First-principles data

PBEsol gives the band of the antisymmetric Ru-C stretch of CH bonded to two C and Ru (one mode per cell) at the reacting site after the step O-H* + Ru(EtCp)(dmpd) → O-Ru(EtCp)* + Hdmpd (dmpd = 2,4-dimethylpentadienyl) on hydroxylated α-cristobalite SiO2(101) (single silanols, 4.9 OH/nm²) (1.6 nm² supercell) (remark: not checked against measurements; the product may have lower forms) an IR intensity per cell with the field normal to the surface of 1.4 km/mol. r²SCAN+rVV10 predicts that the band of the symmetric C-H stretch of CH3 bonded to N (mixed with the symmetric C-H stretch of CH2 bonded to N and Ru; one mode per cell) at the reacting site after the step NMe2* → MeN=CH2* + H* (earlier: NMe2 is adsorbed alone) on bare Ru(0001) (1.0 nm² cell) (remark: not checked against measurements; the product may have lower forms) has an IR intensity per cell with the field normal to the surface of 0.1 km/mol. PBEsol gives the band of the O-H stretch of hydrogen-bonded OH bonded to two Al (the 3rd highest in wavenumber of 4 such; one mode per cell) at the reacting site after the step O-H* + (O)2HfCl2* → (O)3HfCl* + HCl (earlier: HfCl4 binds at O-H and loses Cl as HCl, then the grafted group loses Cl as HCl to another O-H) on hydroxyl-terminated α-Al2O3(0001) (15.3 μ-OH/nm²) (1.4 nm² supercell) (remark: not checked against measurements; the product may have lower forms) an IR intensity per cell with the field normal to the surface of 0.8 km/mol. PBEsol gives the band of the bend of OH bonded to two Hf (the highest in wavenumber of 6 such; one mode per cell) on OH-terminated amorphous HfO2 (6.7 OH nm⁻²) (1.2 nm² supercell) (remark: not checked against measurements; one small patch, and a learned potential made the glass; rough, from few k-points) a sum of the two in-plane components of the infrared intensity per cell of 190 km/mol.